* Al₂LiAsS₂ in I4̄, temperature: 300: Boltzmann equation in PET-MAD, on a structure that the potential relaxed and DFT didn't orientationally averaged κph at T = 300 K from the BTE with MLIP force constants 17.22 W m-1 K-1, largest principal value of the lattice thermal conductivity tensor at 300 K (machine learning interatomic potential, phonon BTE) 17.40 W m-1 K-1, lattice contribution to the thermal conductivity at 300 K, minimized over direction (Boltzmann equation, ML interatomic potential) 17.13 W m-1 K-1, lattice thermal conductivity anisotropy ratio κ_max/κ_min at 300 K (BTE, machine-learned potential) 1.02, mean lattice contribution to the thermal conductivity at 300 K with all elements monoisotopic (Boltzmann equation, machine-learnt potential) 17.31 W m-1 K-1, average phonon linewidth as a percentage of frequency at 300 K from a BTE calculation with a machine learning potential (MLP) 0.64 %
* NbAg₂SbO₆ in R3̄: Meep, on r2SCAN with the gap of HSE06 wire-grid polarizer extinction ratio at 193 nm 37.6 dB, wire grid polarizer transmission (193 nm) 24 %
* BeTi₃B₅ in Pmma: DFT-r2SCAN volume 9 Å^3/atom
* KAsTeS in Cc: r2SCAN+rVV10 calculated energy band gap 0.8 eV
* GaInZnGeAs₄(102) surface in I4̄: DFT-r2SCAN γ_surf 0.7 J m⁻²
* W5B2C4 in P63/mmc, (20-21) surface: DFT-r2SCAN γ_surf 3.8 J m⁻²
* Al₄Ag₆SrGe₂O₁₂ in Cm: DFT-r2SCAN ΔHf -2.0 eV per atom
* KSbP₂S₆ in P1: DFT-r2SCAN crystallographic density Dx 2.49 g/cm3, ΔE vs. competing phases 47 meV atom⁻¹, cohesive energy of the solid 3.32 eV per atom